{"formula": "Y2TaNbO8", "sg": "P2", "case": "V_Y^{×} center (site 1 of 2), vs. pure elements, 24 atoms/cell", "xc": "DFT (PBE)", "remark": "doubtful: it includes the strain energy of another functional's geometry", "defect formation energy [eV]": 14.68}
{"formula": "α′-Ag3In", "sg": "Pm-3m", "case": "V_Ag^{×} center, In-rich case, periodic cell with 32 atoms", "xc": "DFT (PBEsol)", "defect formation energy [eV]": 0.59}
{"formula": "LiCaP", "sg": "P31m", "case": "neutral Li vacancy, 27-atom cell, from the pure elements", "xc": "DFT (LDA)", "remark": "doubtful: it includes the strain energy of another functional's geometry", "defect formation energy [eV]": 2.29}
{"formula": "CoP3", "sg": "Im-3", "case": "V_Co^{×} center, Co-rich case, periodic cell with 32 atoms", "xc": "DFT (PBEsol)", "defect formation energy [eV]": 5.12}
{"formula": "Hg2Zn2S3Se", "sg": "P3m1", "case": "V_S^{×} center (next to 1 Hg and 3 Zn), vs. pure elements, 32 atoms/cell", "xc": "DFT (LDA)", "remark": "doubtful: it includes the strain energy of another functional's geometry", "defect formation energy [eV]": 2.85}
{"formula": "NiMoP2", "sg": "P63/mmc", "case": "P_Mo^{×} center, vs. pure elements, 32 atoms/cell", "xc": "PET-MAD-S 1.6 (machine-learned potential)", "defect formation energy [eV]": 3.52}
{"formula": "Lu2Si4TaNbO16", "sg": "P-4m2", "case": "V_O^{×} center (site 2 of 4), vs. pure elements, 24 atoms/cell", "xc": "SevenNet-0 (machine-learned potential)", "defect formation energy [eV]": 5.32}
{"formula": "Zr3CN", "sg": "R3c", "case": "neutral Zr vacancy, 30-atom cell, from the pure elements", "xc": "DFT (LDA)", "remark": "doubtful: it includes the strain energy of another functional's geometry", "defect formation energy [eV]": 4.92}